DFT results

interstitial O at the coincidence interface of C54 TiSi2(001) with Ru(0001), one solute atom per 0.79 nm², matched at 1:3 surface cells, rotated by 29.9°, Ru strained by 2% and 1.4%, with a the shortest axis and c the longest / r2SCAN (remark: not checked against measurements; an idealized interface, with no sites tried inside the Ru) / segregation energy from an interstitial site in bulk TiSi2 (negative if bound) (most stable site): -0.56 eV
N on an interstitial site at the (101) twin boundary in C54-structured TiSi₂, one solute atom per 0.80 nm², with a the shortest axis and c the longest / PBEsol (remark: not checked against measurements) / segregation energy from an interstitial site in bulk TiSi2 (negative if bound) (most stable site): -0.54 eV
interstitial N at the coincidence interface of C54 TiSi2(001) with two sheets of graphene, one solute atom per 0.59 nm², matched at 1:4 surface cells, rotated by 0.1°, graphene strained by -2.8% and -3.4%, with a the shortest axis and c the longest / rev-vdW-DF2 (remark: not checked against measurements; an idealized interface, with no sites tried inside the graphene) / segregation energy from an interstitial site in bulk TiSi2 (negative if bound) (most stable site): -1.71 eV
interstitial O at the metastable form of the coincidence interface of C54 TiSi2(001) with N-terminated TiN(111), one solute atom per 1.38 nm², matched at 7:19 surface cells, rotated by 4.2°, TiN strained by -3.1% and -3.6%, with a the shortest axis and c the longest / RPBE (remark: not checked against measurements; an idealized interface, with no sites tried inside the TiN; the clean interface may be only metastable) / segregation energy from an interstitial site in bulk TiSi2 (negative if bound) (most stable site): -2.54 eV
interstitial O at the coincidence interface of C54 TiSi2(001) with Si-terminated 3C-SiC(111), most stable interstitial site, one solute atom per 0.59 nm², matched at 3:7 surface cells, rotated by 10.7°, SiC strained by 1.6% and 1%, with a the shortest axis and c the longest / r2SCAN (remark: not checked against measurements; an idealized interface, with no sites tried inside the SiC) / segregation energy from an interstitial site in bulk TiSi2 (negative if bound): -2.46 eV
interstitial H at the coincidence interface of C54 TiSi2(001) with Ta-terminated WC-type TaN(0001), one solute atom per 1.38 nm², matched at 7:19 surface cells, rotated by 4.2°, TaN strained by -1.2% and -1.8%, with a the shortest axis and c the longest / RPBE (remark: not checked against measurements; an idealized interface, with no sites tried inside the TaN) / segregation energy from an interstitial site in bulk TiSi2 (negative if bound) (most stable site): -0.64 eV